According to r2SCAN meta-GGA, the (0001) facet of MoP (P-6m2) (WC-type structure, 15.9 Å slab, cut between atomic planes 1.59 Å apart, with P outermost on one side and Mo on the other, reconstructed in a cell of 6.47 × 6.47 Å at 60°, on the side cut with Mo outermost, for the P atom 0.02 Å below the outermost atom) has a net Bader charge of -0.74 e and a minimum P-Mo distance of 2.386 Å.

According to r2SCAN meta-GGA, the (10-10) surface of TaN (P-62m) (ε-phase structure, 18.0 Å slab, with a stepped cut in a cell of 2.91 × 10.40 Å, on one of the slab's two faces, for the N atom 0.26 Å below the outermost atom) (remark: r2SCAN probably overstates the clean faces' magnetism; may depend on the slab's thickness) has a net Bader charge of -1.63 e and a minimum N-Ta distance of 2.088 Å.

At the r2SCAN meta-GGA level, the (0001) facet of ZnS (P63mc) (wurtzite phase, slab thickness 18.8 Å, stepped cut, in-plane cell vectors of 7.62 and 7.62 Å at 60° to each other, Zn at a depth of 2.40 Å from the outermost atom on one face) (remark: may depend on the slab's thickness) shows a net Bader charge of 0.93 e and a minimum Zn-S distance of 2.328 Å.